DFT results

AlVO4(001) surface (C2/m, No. 12), 18.1 Å slab by HSE06 => conduction band minimum below the vacuum level 4.57 eV
NaO(010) surface (Immm, No. 71), 19.4 Å slab by r2SCAN+rVV10 => conduction band minimum below the vacuum level 2.12 eV
BeHg4Te5, film with its surfaces parallel to the (010) planes, thickness: approx. 9 Å, indexing: ordered cell by GGA-PBEsol => conduction band minimum below the vacuum level 4.12 eV
Ca2MgSbBi(100) surface (Cmc2_1, No. 36), 9.4 Å slab by optB88-vdW => conduction band minimum below the vacuum level 3.13 eV
Li5ReN4(010) surface (Pmmn, No. 59), 10.0 Å slab by GGA-PBEsol => conduction band minimum below the vacuum level 1.61 eV
tetragonal TlS(101) surface (I4/mcm, No. 140), 5.1 Å slab by SCAN => conduction band minimum below the vacuum level 3.55 eV
In5As2Sb3(010) surface (Imm2, No. 44), 11.2 Å slab by GGA-PBEsol => conduction band minimum below the vacuum level 4.30 eV
NaLiTe(010) surface (Pnma, No. 62), 11.4 Å slab by LDA => conduction band minimum below the vacuum level 2.78 eV
Ge2Si3(110) surface (C2/c, No. 15), d_slab = 14.0 Å, hydrogen termination by r²SCAN => conduction band minimum below the vacuum level 3.54 eV
BaCoF6(11-20) surface (R-3m, No. 166), 7.3 Å slab by HSE06 => conduction band minimum below the vacuum level 7.27 eV
InGaNSb(100) surface (Pmn2_1, No. 31), 5.7 Å slab by GAM => conduction band minimum below the vacuum level 4.29 eV
CsRbTe3(110) surface (Cmc2_1, No. 36), 20.5 Å slab by AM05 => conduction band minimum below the vacuum level 2.95 eV
KCuCl2, film with its surfaces parallel to the (11-20) planes, thickness ≈ 10 Å, indices referred to the ordered cell, Rb substituted for the outermost K by HSE06 => conduction band minimum below the vacuum level 1.60 eV
K2PbSnAs2(11-20) surface (P3m1, No. 156), 4.2 Å slab by GGA-PBEsol => conduction band minimum below the vacuum level 2.62 eV
Pb5Se2Te3(11-20) surface (R-3m, No. 166), 6.7 Å slab by r2SCAN+rVV10 => conduction band minimum below the vacuum level 4.33 eV
Ca2WO5 (C2), (001) surface, 5.4 Å film by GGA-PBEsol => conduction band minimum below the vacuum level 2.11 eV
Mg2Cd3S2Se3(010) surface (Cm, No. 8), 8.4 Å slab by MS-B86bl => conduction band minimum below the vacuum level 3.57 eV
BaAu2GeTe4(010) surface (I222, No. 23), 4.0 Å slab by GGA-PBEsol => conduction band minimum below the vacuum level 3.91 eV
BaMgH4 (Cmcm), (110) surface, 3.9 Å film by HISS => conduction band minimum below the vacuum level 1.32 eV
AgIn2AsSe2(100) surface (I-4m2, No. 119), 10.7 Å slab by HISS+SOC => conduction band minimum below the vacuum level 4.61 eV
Mg2GeO4 (Pbam), (010) surface, 9.0 Å film by LAK => conduction band minimum below the vacuum level 2.76 eV
GeS, neutral S vacancy in a sheet, 32-atom cell by GGA-PBEsol (remark: doubtful) => conduction band minimum below the vacuum level 4.52 eV
SrCa8Bi6 (R-3), (0001) surface, 14.5 Å film by r²SCAN => conduction band minimum below the vacuum level 2.13 eV
Bi2S2Se (R-3m, No. 166), nanosheet, 2-layer-thick film by r2SCAN+D4 => conduction band minimum below the vacuum level 5.21 eV
Cr2MnZnF8(100) surface (C2/m, No. 12), 6.8 Å slab by HISS (remark: not the ground state) => conduction band minimum below the vacuum level 2.27 eV
KScO2 (P63/mmc), (11-20) surface, 6.4 Å film by r²SCAN => conduction band minimum below the vacuum level 0.66 eV
PtTeCl2, sheet by GGA-PBEsol => conduction band minimum below the vacuum level 5.42 eV
CaTi2WO8(100) surface (C2/m, No. 12), 7.0 Å slab by r²SCAN => conduction band minimum below the vacuum level 4.48 eV
ScI3, Y_{Sc} in a sheet, site fraction 1/8 by N12-SX => conduction band minimum below the vacuum level 3.47 eV
MgHg2SSe2(010) surface (Cmc2_1, No. 36), 10.9 Å slab by r2SCAN+D3(BJ)-ATM => conduction band minimum below the vacuum level 4.54 eV
MgCdHg3S5(11-20) surface (R3m, No. 160), 6.2 Å slab by PBEsol+D3 => conduction band minimum below the vacuum level 3.85 eV
Ba2AuO2I(11-20) surface (R-3m, No. 166), 10.8 Å slab by r²SCAN => conduction band minimum below the vacuum level 1.70 eV